Calculated properties

Q: What does LAK give for Bi$_3$O$_4$Br (No. 123)?
A: The ΔE$_f$ is -1.42 eV atom⁻¹.

Task: estimate the OFR2 result for Nb3Mn5Co3Al (P3m1) (remark: doubtful: it includes the strain energy of another functional's geometry).
Answer: ΔE$_f$ -0.21 eV atom⁻¹

Q: What does LDA give for Al$_2$InGaSe$_2$S$_2$ (No. 1) (remark: doubtful: it includes the strain energy of another functional's geometry)?
A: The ΔE$_f$ is -0.65 eV atom⁻¹.

Task: estimate the SOGGA result for CoNiPd$_2$ (No. 187).
Answer: ΔE$_f$ 0.10 eV atom⁻¹

Q: What does GGA-PBEsol give for La$_4$CoRh$_5$Sn$_4$ (No. 6)?
A: The ΔE$_f$ is -0.61 eV atom⁻¹.

Q: What does MS-PBEl give for Pb$_5$Se$_5$O (No. 12) (remark: doubtful: it includes the strain energy of another functional's geometry)?
A: The ΔE$_f$ is -0.34 eV atom⁻¹.

Task: estimate the vdW-DF-cx result for LaSe$_2$ (No. 28) (remark: doubtful: it includes the strain energy of another functional's geometry).
Answer: ΔE$_f$ -1.87 eV atom⁻¹

Task: estimate the SevenNet-l3i5 (machine-learned potential) result for Au$_2$NiSn (No. 123).
Answer: ΔE$_f$ -0.02 eV atom⁻¹

Q: What does vdW-DF2 give for Pb$_2$HgZnSe$_4$ (No. 47)?
A: The ΔE$_f$ is -0.35 eV atom⁻¹.

Task: estimate the GGA-PBEsol result for V2WAl (P42/mmc).
Answer: ΔE$_f$ -0.12 eV atom⁻¹

Q: What does SevenNet-0 (machine-learned potential) give for PdCo$_2$AsTe (No. 11)?
A: The ΔE$_f$ is -0.29 eV atom⁻¹.

Task: estimate the r²SCAN result for CaIn$_2$O$_4$ (No. 139).
Answer: ΔE$_f$ -2.07 eV atom⁻¹